{"compound": "Cl-precovered Rh(111) (6.0 Cl per nm²) with adsorbed CH3OH", "system": "1.01 nm² cell", "method": "optB88-vdW//rev-vdW-DF2", "remark": "the same calculation in rev-vdW-DF2 missed its lab check on clean surfaces", "adsorption energy (negative if bound) [eV]": -0.85, "change in adsorption energy from the clean surface (positive if weaker) [eV]": -0.16}
{"compound": "alpha-quartz SiO2", "space_group": "P3221", "system": "B on Si's site next to C on O's site, charge 0, spin 1/2, about C1 symmetry, nucleus: O with 1 C at 1.38 Å and 1 Si at 1.63 Å, 1.38 Å from the atom with the most spin", "method": "HSE06", "principal ¹⁷O hyperfine value (smallest in size) [MHz]": 5.13, "principal ¹⁷O hyperfine value (middle in size) [MHz]": 6.00, "principal ¹⁷O hyperfine value (largest in size) [MHz]": -58.9, "core-polarization part of the isotropic ¹⁷O hyperfine coupling [MHz]": 16.4}
{"compound": "(Al, Ta) co-doped rutile TiO2 with 1 Al and 1 Ta on Ti sites in 8 formula units", "system": "lowest arrangement found, (110) film clamped to the lattice of IrO2, space group Cm", "method": "r2SCAN+rVV10", "remark": "not checked against measurements; for one orientation of the dopants", "largest displacement of O from its ideal site [Å]": 0.08}
{"compound": "Zr (single atom) / free-standing pristine 1L 1T-PtSe2", "system": "at the transition state for passing through", "method": "r2SCAN+rVV10", "distance from the sheet's mid-plane [Å]": 2.85, "Bader charge of Zr [e]": 1.43, "shortest Zr-Se distance [Å]": 2.52, "shortest Zr-Pt distance [Å]": 2.91, "deformation energy of the sheet [eV]": 0.48}
{"compound": "gaseous MoF2Cl4", "system": "name: tetrachlorodifluoromolybdenum", "method": "ωB97M-V//ωB97X-D3(BJ)", "remark": "not checked against measurements", "vertical ionization energy [eV]": 11.41, "adiabatic ionization energy [eV]": 10.26}
{"compound": "gas-phase dissociative ionization e⁻ + BMe2(OtBu) → BMe(OtBu)⁺ + CH3 + 2 e⁻", "method": "B2GP-PLYP-D3(BJ)//ωB97X-D3(BJ)", "remark": "not checked against measurements", "thermochemical threshold energy at 0 K [eV]": 9.32}
{"compound": "calcium- and zirconium-codoped wurtzite GaN, with 16.7% and 16.7% of cation sites occupied, respectively", "system": "stress-free, one quasi-random Ga32Ca8Zr8N48 cell", "method": "LDA", "remark": "the same calculation in r2SCAN+rVV10 missed its lab check", "optical permittivity perpendicular to c": 6.43, "optical permittivity along c": 6.55}
{"compound": "Si(110) surface with all other surface sites capped by H", "system": "reaction CH3* + H* → CH4(g) (recombinative desorption) at two bonded surface atoms (Si-CH3 and Si-H), 1.25 nm² cell", "method": "r2SCAN+rVV10", "C-H distance at the transition state (a bond that the reaction forms) [Å]": 1.40, "Si-C distance at the transition state (a bond that the reaction breaks) [Å]": 2.11, "Si-H distance at the transition state (a bond that the reaction breaks) [Å]": 1.92, "lower bound on the transition state's imaginary frequency [cm-1]": 1245}